DFT results

With GGA-PBEsol, we obtain for W2CsS6 [Fd-3m] (remark: doubtful: it includes the strain energy of another functional's geometry) a formation energy per atom of -0.53 eV/atom. With MACE-MPA-0+D3(BJ) (machine-learned potential), we obtain for Zr3Ag2La2O10 [I4/mmm] a lowest zone-center optical phonon frequency (negative if imaginary) of -157.3 cm⁻¹.